- LiTaB3 (space group P6/mmm): r²SCAN magnetic moment 0.00 μB/atom
- tetragonal yttrium dicarbide (space group I4/mmm): r2SCAN+rVV10 magnetic moment 0.00 μB/atom